| Crystal | Symmetry | Functional | Interband ε_2 at 0.5 eV | Interband ε_2 at 0.75 eV | Interband ε_2 at 1 eV | Interband ε_2 at 1.25 eV | Interband ε_2 at 1.5 eV | Interband ε_2 at 2 eV |
|---|---|---|---|---|---|---|---|---|
| Ba2AgGa4Sn3 | P-4m2 | r²SCAN | 72 | 38 | 27 | 30 | 32 | 20 |